Computed values

r2SCAN run on amorphous form of InGaZnO₄, O atom (bonded to 2 In, 1 Ga and 1 Zn; 3.89 Å from the defect) at interstitial H (charge -1; as H on metal; nearest metals Ga at 1.5 Å, Zn at 2.3 Å, Ga at 2.5 Å, Ga at 2.9 Å and Zn at 3.0 Å) (remark: not checked against measurements; a learned potential made the glass; the structure isn't a minimum in HSE06; usually not the lowest form at this charge; without the cell's charged background, about 0.2 eV higher per unit of positive charge; with the core hole its sign may differ) finished: O 1s binding energy shift in the initial-state approximation, relative to the O mean in the pristine film = 0.48 eV, change in the atom's initial-state O 1s binding energy on introducing the defect = 0.13 eV